1. CuRuYSi₂ (space group I-4m2): r2SCAN Bader partial charge averaged over Y sites 1.73 e, Bader partial charge averaged over Ru sites -1.12 e, Bader partial charge averaged over Cu sites -0.24 e, Bader partial charge averaged over Si sites -0.18 e
2. ordered SnSe₀.₅S₀.₅ (space group Pmc2₁): r2SCAN+rVV10 Bader partial charge averaged over Sn sites 0.94 e, Bader partial charge averaged over Se sites -0.88 e, Bader partial charge averaged over S sites -1.00 e
3. In₈Ag₃Ba₃ (space group Immm): r2SCAN Bader partial charge averaged over Ba sites 1.20 e, Bader partial charge averaged over Ag sites -0.44 e, Bader partial charge averaged over In sites -0.29 e
4. Zr6SnO2F22 (space group P63mc): r2SCAN Bader partial charge averaged over Zr sites 2.89 e, Bader partial charge averaged over Sn sites 1.71 e, Bader partial charge averaged over O sites -1.26 e, Bader partial charge averaged over F sites -0.75 e